Computed values

Cs2NiF5 (cesium nickel fluoride) (P4/mmm) by DFT-r2SCAN (remark: doubtful) => reciprocal of the direction-averaged inverse hole effective mass 1.546 m_0
calcium thioaluminate (I422) by DFT-r2SCAN => reciprocal of the direction-averaged inverse hole effective mass 1.152 m_0, G_H 25.56 GPa, Young's modulus (Voigt–Reuss–Hill average) 64.20 GPa, elastic stiffness coefficient c11 57.27 GPa, elastic stiffness coefficient c12 34.12 GPa
Zn3Hg3S4Se2 (P3m1) by TASK => reciprocal of the direction-averaged inverse hole effective mass 0.391 m_0
Cd7S4Se3 (Imm2) by r2SCAN+D4 => reciprocal of the direction-averaged inverse hole effective mass 0.320 m_0
Rb2Ga2SiGe (P-6m2) by SCAN (remark: doubtful: the gap is so narrow that the bands may be inverted) => reciprocal of the direction-averaged inverse hole effective mass 0.054 m_0
KAl2F7 (potassium aluminum fluoride) (Cmmm) by DFT-r2SCAN (remark: doubtful) => reciprocal of the direction-averaged inverse hole effective mass 3.874 m_0
Ga3Al4As7 (gallium aluminum arsenide) (R3m) by DFT-PBEsol => reciprocal of the direction-averaged inverse hole effective mass 0.170 m_0, G_H 41.04 GPa, Young's modulus (Voigt–Reuss–Hill average) 103.2 GPa, elastic stiffness coefficient c11 133.5 GPa, elastic stiffness coefficient c12 43.88 GPa
PdTlRbF3Br (Pm) by DFT-r2SCAN (remark: doubtful) => reciprocal of the direction-averaged inverse hole effective mass 2.460 m_0